lattice diffusion of Ga in Cu by DFT (r2SCAN) (remark: this method missed its lab check) => relative stability of substitutional Ga (energy above the lowest-energy Ga state there) 0.00 eV, relative energy of the substitutional Ga–vacancy pair on Cu sites, referenced to the most stable Ga state there 1.04 eV